DFT results

| compound | system | theory | remark | C-H distance in the transition state (breaking bond) [Å] | magnitude of the transition state's imaginary frequency (rigid slab) [cm-1] | net Bader charge on the adsorbate in the transition state [e] | zero-point correction to the forward barrier [eV] |
|---|---|---|---|---|---|---|---|
| reaction Ir(acac)3* → Ir(CH₃C(O)CC(CH₃)O)(acac)2* + H* on Ir(111) predosed with 15.5 Zn per nm² | 1.61 nm² cell, acac: acetylacetonate | rev-vdW-DF2 | the barrier may be too high, as the path starts above the reactants' lowest state | 2.05 | 558 | -1.21 | -0.26 |
| reaction CoCp(CO)2* → Co(cyclo[CCHCHCHCH])(CO)2* + H* on Si-terminated CoSi2(111) precovered with 8.1 H per nm² | 1.49 nm² surface supercell | rev-vdW-DF2 | the layer has a lower arrangement that the search missed; the layer rearranges into a lower form than its reference | 1.61 | 1142 | -2.34 | -0.17 |
| the reaction cyclo[CCHCHCHCHCH]* → cyclo[CCCHCHCHCH]* + H* on Ru/Si-terminated CsCl-type RuSi(110) precovered with 12.3 Si per nm² | 0.97 nm² cell | rev-vdW-DF2 | the barrier may be too high, as the path starts above the reactants' lowest state; the surface itself rearranges | 1.33 | 638 | -1.21 | -0.19 |